{"formula": "Pd", "sg": "Fm-3m", "xc": "LDA (VWN)", "remark": "doubtful", "density of states within about 0.4 eV of the Fermi energy [states/eV per atom]": 1.581}
{"formula": "BaAg2SnS4 (001) surface", "sg": "I222", "case": "film 4.2 angstroms in thickness", "xc": "DFT-PBE", "surface energy per unit area [J/m^2]": 0.25}
{"formula": "SnSi3O8", "sg": "C2", "xc": "r2SCAN+D3(BJ)", "remark": "doubtful: it includes the strain energy of another functional's geometry", "heat of formation [eV per atom]": -2.63}
{"formula": "SbBr3", "sg": "R-3", "case": "two-dimensional (2D) nanosheet, 1-layer-thick film", "xc": "PBE+D3(BJ)", "cleavage energy E_cl [J/m^2]": 0.18}
{"formula": "Ta2Nb2MoWP6", "sg": "Amm2", "xc": "DFT-PBEsol", "heat of formation [eV per atom]": -0.91}
{"formula": "Zn2SeTe (11-20) surface", "sg": "P3m1", "case": "film 4.2 angstroms in thickness", "xc": "DFT-PBE", "surface energy per unit area [J/m^2]": 0.16}
{"formula": "Na2HgO2", "sg": "I4/mmm", "xc": "DFT-PBEsol", "calculated band-gap energy [eV]": 1.65}
{"formula": "ZnZr2", "sg": "I4/mmm", "case": "neutral nitrogen interstitial (N_i), 27-atom simulation cell, Zn-rich chemical potentials", "xc": "r2SCAN+rVV10", "remark": "doubtful: it includes the strain energy of another functional's geometry", "defect formation energy [eV]": -3.30}